Computed values

At the HSE06 ΔSCF on r2SCAN+rVV10 geometries level, a surface O atom (bonded to H and Al, and to Al of the adsorbate; donating an H bond to O; 0.2 Å above the adsorbate-free surface's top heavy atom) beside the adsorbed product of the step O-AlMe2* + O → O-AlMe(CH2)* + OH (earlier: AlMe3 monomer binds at O-H and loses Me as CH4) on hydroxylated α-Al2O3(0001), with 15.3 bridging OH per nm² (coverage 0.73 per nm²) (remark: its lab check passed, but had no case like this; the product may have lower forms) shows a core-level O 1s binding energy (from the vacuum level of the adsorbate-free surface, calibrated to one measured line) of 536.11 eV and a core-level O 1s binding-energy shift (relative to the substrate's own line) of 1.96 eV.

At the PBEsol ΔSCF on r2SCAN+rVV10 geometries level, an O atom (in C4H10O2Sb; bonded to C and Sb; accepting an H bond from O) of the adsorbed product of the step O-H* + Sb(OEt)3 → O-Sb(OEt)2* + EtOH on α-cristobalite SiO2(101) surface with 4.9 single silanol groups per nm² (coverage 0.61 per nm²) (remark: its lab check passed, but had no case like this; the product may have lower forms; less sure, as electrons probably drifted into a level that the hole pulls down) shows a core-level O 1s binding energy (from the vacuum level of the adsorbate-free surface, calibrated to one measured line) of 537.33 eV and a core-level O 1s binding-energy shift (relative to the substrate's own line) of -0.61 eV.

At the PBEsol ΔSCF on r2SCAN+rVV10 geometries level, a surface O atom (bonded to 3 La, and to Hf of the adsorbate; 0.3 Å below the adsorbate-free surface's top heavy atom) beside the adsorbed product of the step O-H* + O-Hf(C5H5)(NMe2)2* → (O)2Hf(C5H5)(NMe2)* + HNMe2 (earlier: HfCp(NMe2)3 binds at O-H and loses NMe2 as HNMe2) on hydroxylated h-La2O3(0001) with 10.0 OH nm⁻² (coverage 0.83 per nm²) (remark: its lab check passed, but had no case like this; one of several forms of this termination; the surface is metastable, as it has a lower form; the product may have lower forms; a little less sure, as it converged slowly) shows a core-level O 1s binding energy (from the vacuum level of the adsorbate-free surface, calibrated to one measured line) of 533.20 eV.

According to PBEsol ΔSCF on r2SCAN+rVV10 geometries, a surface O atom (bonded to 2 Ta, and to Al of the adsorbate; 1.9 Å below the adsorbate-free surface's top heavy atom) beside the adsorbed product of the step O-H* + AlCl3 → O-AlCl2* + HCl on amorphous Ta2O5 with a surface OH density of 4.7 nm⁻² (coverage 0.79 per nm²) (remark: its lab check passed, but had no case like this; one small patch, and a learned potential made the glass; the surface is metastable, as it has a lower form; the product may have lower forms) has a core-level O 1s binding energy (from the vacuum level of the adsorbate-free surface, calibrated to one measured line) of 535.31 eV and a core-level O 1s binding-energy shift (relative to the substrate's own line) of -0.03 eV.

According to r2SCAN ΔSCF on r2SCAN+rVV10 geometries, an O atom (in C4H9O; bonded to C, and to Hf of the surface) of reacted tBuOH (split into C4H9O (on Hf) and H (on O)) on clean m-HfO2(-111) (coverage 0.76 per nm²) (remark: its lab check passed, but had no case like this; other products may be lower) has a core-level O 1s binding energy (from the vacuum level of the adsorbate-free surface, calibrated to one measured line) of 535.59 eV, a core-level O 1s binding-energy shift (relative to the substrate's own line) of 0.11 eV, an initial-state part of the O 1s shift (relative to the substrate's own line) of -0.45 eV and a final-state (screening) part of the O 1s shift (relative to the substrate's own line) of 0.56 eV.

At the r2SCAN ΔSCF on r2SCAN+rVV10 geometries level, a surface O atom (bonded to Pt, and to C of the adsorbate; 0.9 Å above the adsorbate-free surface's top heavy atom) beside reacted acetic acid (split into C2H3O (on O and Pt) and OH (on Pt)) on Pt(111)-(2×2) with 0.25 ML of O in fcc sites (coverage 0.94 per nm²) (remark: other products may be lower) shows a core-level O 1s binding energy (from the Fermi level, calibrated to one measured line) of 530.80 eV.

At the HSE06 ΔSCF on r2SCAN+rVV10 geometries level, a surface O atom (bonded to H and Zn, and to Zn of the adsorbate; 0.7 Å above the adsorbate-free surface's top heavy atom) beside the adsorbed product of the step O-ZnEt* + OH → O-Zn(OH)* + Et (earlier: ZnEt2 binds at O-H and loses Et as C2H6) on hydroxylated wurtzite ZnO(0001) (5.6 bridging OH/nm²) (coverage 0.92 per nm²) (remark: its lab check passed, but had no case like this; the slab has an unscreened polarization field; the slab's own field lowers the top's lines by roughly 0.2 eV against the substrate's; the product may have lower forms) shows a core-level O 1s binding energy (from the vacuum level of the adsorbate-free surface, calibrated to one measured line) of 535.21 eV and a core-level O 1s binding-energy shift (relative to the substrate's own line) of 2.10 eV.

At the RPBE ΔSCF on r2SCAN+rVV10 geometries level, an O atom (in CO; bonded to C; one of 2 alike) of the adsorbed product of the step W(CO)5* → W(CO)4* + CO* (earlier: W(CO)6 dissociates at its bond to CO) on adsorbate-free Co (0001) facet (coverage 1.19 per nm²) (remark: its lab check passed, but had no case like this; the product may have lower forms) shows a core-level O 1s binding energy (from the Fermi level, calibrated to one measured line) of 530.73 eV.

According to HSE06 ΔSCF on r2SCAN+rVV10 geometries, an O atom (in a molecule with no bond to the surface; bonded to S; accepting an H bond from O; one of 2 alike) of intact adsorbed MeSO3H on dimerized Si(100) (2×1) fully covered by OH/H pairs, one per dimer, with the OH groups in line along one side of the row (coverage 0.85 per nm²) (remark: its lab check passed, but had no case like this; the surface is metastable, as it has a lower form; at best metastable, as a reacted form is lower) has a core-level O 1s binding energy (from the vacuum level of the adsorbate-free surface, calibrated to one measured line) of 537.20 eV.

According to PBEsol ΔSCF on r2SCAN geometries, an O atom (bonded to 4 Hf at 2.15 to 2.74 Å; 2.0 Å from the defect's centre; 3.9 Å into the monoclinic HfO2(010) from the electrode's outer plane) at an O vacancy (4.4 Å into the monoclinic HfO2(010) from the electrode's outer plane) in a stack of W(110)/m-HfO2(010)/W(110) MIM stack (remark: atoms' shifts narrowly missed their lab check; one small model of the interface; a lower structure may be missing; the oxide's binding energies are probably too high) has a core-level O 1s binding energy (from the Fermi level, calibrated to one measured line) of 531.39 eV.

At the HSE06 ΔSCF on r2SCAN+rVV10 geometries level, a surface O atom (bonded to H and 2 Zr; donating an H bond to I; 0.1 Å above the adsorbate-free surface's top heavy atom) beside reacted HI (split into I (on Zr) and H (on O)) on clean m-ZrO2(-111) (coverage 0.75 per nm²) (remark: its lab check passed, but had no case like this; other products may be lower) shows a core-level O 1s binding energy (from the vacuum level of the adsorbate-free surface, calibrated to one measured line) of 536.55 eV and a core-level O 1s binding-energy shift (relative to the substrate's own line) of 1.37 eV.

According to r2SCAN ΔSCF on r2SCAN+rVV10 geometries, a surface O atom (bonded to H and 2 Ti; 1.3 Å below the adsorbate-free surface's top heavy atom) beside intact adsorbed SiHCl3 on surface-hydroxylated anatase TiO2(001) (4.7 OH_t/nm²) (coverage 0.78 per nm²) (remark: its lab check passed, but had no case like this; the real surface's full reconstruction is left out) has a core-level O 1s binding energy (from the vacuum level of the adsorbate-free surface, calibrated to one measured line) of 536.99 eV, a core-level O 1s binding-energy shift (relative to the substrate's own line) of 1.34 eV, an initial-state part of the O 1s shift (relative to the substrate's own line) of 0.29 eV and a final-state (screening) part of the O 1s shift (relative to the substrate's own line) of 1.05 eV.